{"formula": "an O vacancy with added N near the interface of amorphous ZrO2 on amorphous Al2O3", "case": "0.1 Å into the amorphous Al2O3 from interface 1", "xc": "r²SCAN", "remark": "one site in one model; the defect moves or rebonds away from this site; a lower structure may be missing; an unsure charge correction; its depth differs with its charge; not checked against measurements", "energy released on binding a free N atom, with the Fermi level at the valence-band maximum of amorphous ZrO2 [eV]": 3.73}
{"formula": "near-interfacial V_O defect with one N atom added, a-Al2O3 on a-InGaZnO4", "case": "0.2 Å into the a-InGaZnO4 from interface 1", "xc": "HISS", "remark": "one site in one model; a lower structure may be missing; the defect moves or rebonds away from this site; includes a wider rearrangement of the stack; its depth differs with its charge; not checked against measurements", "energy released on binding a free N atom, with the Fermi level at the valence-band maximum of amorphous InGaZnO4 [eV]": 10.79, "energy required to remove the N atom to a free atom, with the Fermi level at midgap of amorphous InGaZnO4 [eV]": 5.46}
{"formula": "near-interfacial V_O defect with one N atom added, a-HfO2 on a-Al2O3", "case": "0.1 Å into the a-Al2O3 from interface 1", "xc": "HISS", "remark": "one site in one model; a nearby site is lower; a lower state of another sort isn't counted; not checked against measurements", "detachment energy of nitrogen as a free atom, with the charge state staying at +1 [eV]": 5.14}
{"formula": "O vacancy with added N near the interface of nitrided SiO2 on the polar faces of 4H-SiC", "case": "nitrided SiO2/4H-SiC(0001) Si-face interface 1, 0.9 Å into the amorphous SiO2", "xc": "HSE", "remark": "one site in one model; not checked against measurements", "detachment energy of nitrogen as a free atom, with the charge state staying at 0 [eV]": 5.04, "N binding energy Eb (free-atom reference, positive if bound, EF at 4H-SiC midgap) [eV]": 5.26, "binding energy with respect to free atomic nitrogen for a Fermi level at the 4H-SiC conduction-band edge (positive means favourable) [eV]": 6.82}
{"formula": "V_O–N complex near the Al2O3/GaN(0001) interface", "case": "a-Al2O3/GaN(000-1) N-face, interface 2, 1.1 Å into the a-Al2O3", "xc": "r²SCAN", "remark": "one site in one model; the defect moves or rebonds away from this site; not checked against measurements", "detachment energy of nitrogen as a free atom, with the charge state staying at 0 [eV]": 6.13, "detachment energy of nitrogen as a free atom, with the charge state staying at -1 [eV]": 7.80, "energy gain on capture of a neutral N atom from vacuum (Fermi level at the centre of the GaN gap, positive if exothermic) [eV]": 6.13, "N removal energy referenced to the free atom at EF = Ev + Eg of GaN (positive if bound) [eV]": 7.08}
{"formula": "an O vacancy with added N near the interface of SiO2 on Si(001) (model 3)", "case": "1.8 Å into the amorphous SiO2 from interface 1", "xc": "r²SCAN", "remark": "one site in one model; includes a wider rearrangement of the stack; the defect moves or rebonds away from this site; its depth differs with its charge; not checked against measurements", "detachment energy of nitrogen as a free atom, with the charge state staying at 0 [eV]": 6.59, "N binding energy with respect to the isolated atom, Fermi energy at the centre of the Si band gap (positive if binding is favourable) [eV]": 6.59, "energy gained on binding a free nitrogen atom when the Fermi level lies at the conduction band minimum of silicon [eV]": 6.59}
{"formula": "O vacancy with added N near the interface of amorphous Al2O3 on monolayer MoS2", "case": "1.5 Å into the a-Al2O3 from interface 1", "xc": "HSE06+D3(BJ)", "remark": "one site in one model; includes a wider rearrangement of the stack; a lower structure may be missing; the defect moves or rebonds away from this site; its depth differs with its charge; not checked against measurements", "detachment energy of nitrogen as a free atom, with the charge state staying at +2 [eV]": 1.74, "atomic N binding energy (positive if bound), EF at the VBM of single-layer MoS2 [eV]": 1.74}
{"formula": "an O vacancy with added N near the interface of Al2O3 on In0.5Ga0.5As(110)", "case": "0.3 Å into the amorphous Al2O3 from interface 1, the upper (110) face of In0.5Ga0.5As against Al2O3", "xc": "HISS", "remark": "one site in one model; includes a wider rearrangement of the stack; not checked against measurements", "detachment energy of nitrogen as a free atom, with the charge state staying at 0 [eV]": 5.54, "energy gain on capture of a neutral N atom from vacuum (Fermi level at the centre of the In0.5Ga0.5As gap, positive if exothermic) [eV]": 5.54, "N removal energy referenced to the free atom at EF = Ev + Eg of In0.5Ga0.5As (positive if bound) [eV]": 5.54}
{"formula": "near-interfacial V_O defect with one N atom added, a-HfO2 on a-SiO2", "case": "1.2 Å into the a-HfO2 from interface 1", "xc": "HISS", "remark": "one site in one model; includes a wider rearrangement of the stack; not checked against measurements", "detachment energy of nitrogen as a free atom, with the charge state staying at +1 [eV]": 4.06}
{"formula": "an O vacancy with added N near the interface of amorphous La2O3 on amorphous SiO2", "case": "0.5 Å into the amorphous La2O3 from interface 1", "xc": "r²SCAN", "remark": "one site in one model; not checked against measurements", "detachment energy of nitrogen as a free atom, with the charge state staying at +1 [eV]": 4.97, "detachment energy of nitrogen as a free atom, with the charge state staying at 0 [eV]": 5.07, "energy required to remove the N atom to a free atom, with the Fermi level at midgap of amorphous La2O3 [eV]": 5.90, "detachment energy of nitrogen as a free atom when the Fermi level lies at the conduction band edge of amorphous La2O3 [eV]": 7.77}